DFT results

[LDA] Ni4GeSi (100) surface (Pmn2_1, #31), 5.6 Å film: WF = 4.94 eV
[LDA] LaCo2Ge2 (I4/mmm, #139): density of states within about 0.4 eV of the Fermi energy = 0.891 states/eV per atom
[GGA-PBE] LaAgO2 (R-3m, #166), Ba-on-La substitution, 1 in 7: energy of substitution = 3.78 eV
[GGA-PBE] chalcopyrite copper indium disulfide (110) surface, 3.9 Å film: EA = 4.05 eV; vs experiment: CuInS2 (chalcopyrite, I-42d): electron affinity = 4.04 eV